DFT results

crystal, symmetry, system, method, strain energy [meV atom⁻¹], half-trace of the in-plane stress tensor (compression negative) [GPa]
orthorhombic ordered AlP0.25As0.75, "Pmm2, no. 25", "(001) biaxial strain, ε = -1.6%", GFN1-xTB (tight binding), 3.059, -1.463